Computed values

Within HSE06 on r²SCAN geometries, an In atom (bonded to 6 O; 3.44 Å from the defect) at interstitial H (charge +1; as a hydroxyl; nearest metals Zn at 2.5 Å, Ga at 2.5 Å, In at 2.6 Å, In at 3.4 Å and In at 3.4 Å) in amorphous InGaZnO4 (a-InGaZnO4) (remark: such values missed their lab check, which had only other elements; a learned potential made the glass) is found to have a quadrupole coupling constant C_Q of ¹¹⁵In of 319 MHz.